Simulation summary

crystal  symmetry  system  functional  remark  apparent carrier density from the size of the mean Hall coefficient at 295 K [×10²² cm⁻³]  Hall mobility at 295 K per nm of mean free path [cm²/(V s)]
Rh3Sn5Y2  Cmc2_1, No. 36  geometry optimized at the r²SCAN level, axis convention a < c < b  LAK + Boltzmann transport with a constant mean free path  the same calculation in r2SCAN missed its lab check; so anisotropic that a polycrystal's value can lie far from the mean  1.12  2.44
GeN2Sr2  Cmce, No. 64  r²SCAN geometry, a < b < c setting  HSE06 + Boltzmann transport with a constant mean free path  the same calculation in r2SCAN missed its lab check; its Fermi surface is small, so slight doping could change this greatly; this method found a gap on its coarse mesh, which may be false; the mean Hall coefficient's sign depends on the scattering that is assumed; so anisotropic that a polycrystal's value can lie far from the mean  0.0645  1.44